orthorhombic Ge2TaTi (space group Pmmm); BLYP; volume: 18 Å³/atom
V2CGe (space group R-3m); optB86b-vdW; volume: 12 Å³/atom
tetragonal CdHfSc4 (space group P4/mmm); PET-OMat-S (machine-learned potential); GH: 23.03 GPa; Young's modulus (Voigt–Reuss–Hill average): 61.51 GPa; elastic modulus C11: 96.40 GPa; elastic modulus C12: 27.55 GPa; elastic modulus C13: 60.35 GPa; elastic modulus C33: 76.72 GPa
trigonal ordered In0.5Al0.5N (space group P3m1); PBEsol; harmonic average of the effective mass of holes over crystal directions: 0.399 m_0; GH: 75.63 GPa; Young's modulus (Voigt–Reuss–Hill average): 196.4 GPa; elastic modulus C11: 263.4 GPa; elastic modulus C12: 110.2 GPa